With vdW-DF-C09, we obtain for Ti5CrMn6 (Immm) (at 7.5 GPa) a D(E) averaged from about 0.4 eV below to about 0.4 eV above EF of 0.887 states/eV per atom.

Calculations on Al8Te3Se (Amm2, orthorhombic) with DFT-HSE06 yield a D(E) averaged from about 0.4 eV below to about 0.4 eV above EF of 0.264 states/eV per atom.

With r2SCAN+SOC, we obtain for Zn2Ca2Sr3Ba5 (I4mm, tetragonal) (I4mm ordering, 47% unlike pairs) a D(E) averaged from about 0.4 eV below to about 0.4 eV above EF of 1.147 states/eV per atom.

With DFT (LDA), we obtain for Ni2NpGe2 (I4/mmm, tetragonal) a D(E) averaged from about 0.4 eV below to about 0.4 eV above EF of 1.896 states/eV per atom and a largest on-site spin moment of 3.481 μB.